Calculated properties

r²SCAN gives an In atom (neighbours O at 2.09, 2.15, 2.18, 2.25 and 2.28 Å; nearest metal Zn at 2.80 Å; 2.13 Å from the defect) at an O vacancy (charge +1; the missing O was bonded to 1 In, 1 Ga and 2 Zn; nearest metals Ga at 1.9 Å, Zn at 1.9 Å, In at 2.1 Å, Zn at 2.4 Å and In at 3.3 Å) in amorphous InGaZnO_x (In/Ga/Zn molar ratio 1/1/2) (remark: not checked against measurements; a learned potential made the glass; it may ionize in a larger cell; this method's Ga and In couplings were 30 to 70% too small in two measured radicals; the isotropic part lacks core polarization; this form is never the stable one in HSE06) a ¹¹⁵In isotropic hyperfine coupling constant of 202 MHz, a smallest-magnitude principal value of the ¹¹⁵In hyperfine tensor of 182 MHz, a principal value of A(¹¹⁵In) with the second-largest magnitude of 185 MHz and a strongest principal hyperfine coupling to the indium-115 nucleus of 238 MHz.
RPBE//rev-vdW-DF2 gives MoOI/Mo<sub>3</sub>Si(110) (Si-terminated) (remark: the same calculation in rev-vdW-DF2 missed its lab check) a binding energy to the surface (negative if bound) of -4.00 eV and a formation energy ΔE<sub>f</sub> with respect to solid molybdenum and gaseous HI, H<sub>2</sub>O and H<sub>2</sub> of -1.29 eV.
optB88-vdW on rev-vdW-DF2 geometries predicts that an ordered monolayer of the amine C18H39N (R-NH2 → RNH2*, R = octadecyl) on adsorbate-free TiN(100) (packing density 3.2 molecules/nm², 2 per supercell) (remark: not checked against measurements) has a ΔE<sub>rxn</sub> per molecule (vs uncoated surface + gas, negative if favourable) of -3.00 eV.
HSE06 on r²SCAN geometries gives an O atom (bonded to 3 Ga; 3.91 Å from the defect) at an O vacancy holding two H (charge 0; as two H on metals; the missing O was bonded to 3 Ga; nearest metals Ga at 1.6 Å, Ga at 2.2 Å, Ga at 3.1 Å, Zn at 3.2 Å and Ga at 3.3 Å) in Ga-Zn-O in the amorphous phase (Ga:Zn at. ratio 2:1) (remark: such values missed their lab check; a learned potential made the glass) a ¹⁷O quadrupolar coupling constant C_Q of 6.10 MHz.
transition-state theory on ωB97M-V//r²SCAN+rVV10 gives the reaction Ru(chd)(CO)3 → Ru(chd)(CO)2* + CO (Ru(chd)(CO)3 = tricarbonyl(1,3-cyclohexadiene)ruthenium) at a full inhibitor layer of butanal (bound by butanal → C4H8O*; 0.9 per nm²) on amorphous Si3N4 with 4.3 NH2 and 4.3 NH per nm² (1.16 nm² cell, gas at 10 Pa) (remark: not checked against measurements; its edge-sharing tetrahedra may be unusually reactive; one patch of a glass that a learned potential made; the slab has a lower form; with estimated vibrations) an E<sub>a</sub>,des of the gaseous product at 250 °C (Arrhenius) of 0.15 eV and a log10(k<sub>des</sub>/s⁻¹) of the gaseous product at 250 °C of 12.5.
PBE0-D3(BJ) predicts that gaseous In(OiPr)3 has an In-O internuclear separation (center-ligand) of 1.983 Å, an IAO net atomic charge on the central indium atom of 1.27 e and a Bader charge of the central In atom of 1.80 e.
HSE06 ΔSCF gives an N atom (bonded to 4 Si at 1.78 to 1.98 Å; 3.0 Å from the defect's centre; 1.8 Å into the amorphous Si3N4 from the interface) at an N vacancy (charge 0; spin moment 1 μB; 3.3 Å into the amorphous Si3N4 from the interface) in a stack of Si<sub>3</sub>N<sub>4</sub> layer on the (001) surface of silicon (remark: atoms' shifts narrowly missed their lab check; one small model of the interface; the mean of any spin-split line) a ΔBE(N 1s) vs. the interior mean of defect-free amorphous Si<sub>3</sub>N<sub>4</sub> of 1.24 eV.
HSE06//r²SCAN+rVV10 predicts that initially bare anatase TiO2(101), after replacing 7.8 O per nm² by 2 F each (1.16 nm² cell) (remark: a rebuilt layer, which a real surface needn't reach) has a vacuum level shift relative to the unmodified surface, referenced to the electrostatic potential deep in the slab of 1.98 eV.
r²SCAN on HSE06 geometries gives sodium replacing indium in c-indium(III) oxide (charge -1, spin 1/2, on the In site with 6 O at a mean 2.18 Å, about C1 symmetry, nucleus: O with 4 In at 2.17 to 2.24 Å, 2.68 Å from the atom with the most spin) (remark: this charge is never the stable one; in a test radical the isotropic part was over 25% off the all-electron value) a ¹⁷O Fermi contact term of -7.38 MHz and an axial component of the ¹⁷O hyperfine tensor, (A∥ − A<sub>iso</sub>)/2 of -13.6 MHz.
TASK on r²SCAN geometries gives In2O3 (Ia-3) with W on 6.25% of the In sites (1.9×10²¹ cm⁻³) (periodic array of neutral dopants, site beside 6 O, at the undoped r2SCAN lattice, site symmetry 2, no spin-orbit coupling) (remark: not checked against measurements; another form is close in energy, and other methods may prefer it) a mean energy of the second-lowest majority-spin W d level in the conduction band (above the valence band edge) of 4.63 eV, a bottom of the second-lowest majority-spin W d level in the conduction band (above the valence band edge) of 4.56 eV, a top of the second-lowest majority-spin W d level in the conduction band (above the valence band edge) of 4.99 eV, a filling of the second-lowest majority-spin W d level in the conduction band of 0.0 % and a share on W of the second-lowest majority-spin W d level in the conduction band of 64 %.
r²SCAN+rVV10 predicts that the reaction C=C + HF → C(F)-CH of one molecule with one C=C bond in hydrogenated amorphous carbon (a-C:H) with 36% H (modelled as C96H54) (at one 1.32 Å bond picked as typical, with the attacked C bonded to 3 C, and the double bond's other C to 3 C at angles of 116° and 126° to the bond, at the transition state) (remark: the glass is a bond-switching model) has a Bader charge on the attacked C atom of 0.02 e, a Bader charge of the double bond's other C of -0.05 e, a partial charge (Bader) on the molecule's F of -0.71 e and a partial charge (Bader) on the transferred H of 0.32 e.
B2GP-PLYP-D3(BJ)//ωB97X-D3(BJ) gives dissociative ionization of gas-phase GaH<sub>3</sub>(NH<sub>3</sub>) by electron impact to give GaH<sub>2</sub>(NH<sub>3</sub>)⁺ + H + 2e⁻ (remark: not checked against measurements) a thermochemical threshold E<sub>th</sub>(0 K) of 9.01 eV.